Simulation summary

TiFeIr6 in P4/mmm / r²SCAN / field gradient Vzz (Ti): -0.39 ×10²¹ V/m² / field gradient's asymmetry (Ti): 0.12 / quadrupole coupling size (Ti): 2.34 MHz / highest NQR line (Ti): 0.501 MHz / field gradient Vzz (Fe): -0.81 ×10²¹ V/m² / field gradient's asymmetry (Fe): 0.95
tetragonal NiPtTeO6 in P42nm, tetragonal / r2SCAN+U / mean Bader basin volume (Ni): 8.3 Å³ / mean Bader basin volume (Pt): 12.4 Å³ / mean Bader basin volume (Te): 9.0 Å³ / mean Bader basin volume (O): 11.3 Å³
cubic Zn13Al16 intermetallic in I-43m, cubic / r²SCAN / volume: 16 Å³/atom
K3OI in Pm-3m / HSE06 / computed band gap: 2.4 eV
K2Pb2USe6 in C2/m / r2SCAN+rVV10 / computed least direct gap with spin-orbit coupling: 0.68 eV
tetragonal Ti6C2N in P42/mnm, tetragonal / r²SCAN (remark: metallic, and in good metals electrons carry most of the heat) / electronic thermal conductivity by Wiedemann Franz at 300 K: 27 W/(m K) / bulk over shear modulus: 1.64 / longitudinal sound speed: 8.84 km/s / transverse sound speed: 5.13 km/s / mean sound speed: 5.69 km/s / Debye temperature: 724 K / minimum lattice thermal conductivity: 1.9 W/(m K)
trigonal SrPtSeO6 in P312, trigonal / r2SCAN shifted to the HSE06 gap / onset of direct absorption at 1 per μm: 4.11 eV / computed onset above band gap: 0.07 eV / onset of direct absorption at 10 per μm: 4.41 eV / direct absorption at 589 nm: 0.00 per μm / efficiency of an ideal solar cell 0.5 μm thick by direct absorption: 0.0 %
tetragonal calcium nickel iridium arsenide (Ca2NiIr3As4) in P-4m2, tetragonal / r²SCAN / computed band gap with spin-orbit coupling: 0.00 eV
triclinic titanium nickel antimonide (Ti10Ni9Sb10) in P1, triclinic / r²SCAN / volume: 18 Å³/atom
Na2CoCl2F2 in C2/m / HSE06 / computed least direct gap: 4.70 eV
MnCoRhGa in F-43m / r²SCAN / formation energy: -0.4 eV/atom
monoclinic yttrium copper selenide (YCuSe2) in P21/c, monoclinic / r²SCAN / electrons per atom (filled shells, Y 4d): 1.8 / electrons per atom (filled shells, Cu 3d): 9.8 / band centre from the valence band top (filled shells, Cu 3d): -2.16 eV / electrons per atom (filled shells, Se 4p): 4.8 / band centre from the valence band top (filled shells, Se 4p): -3.15 eV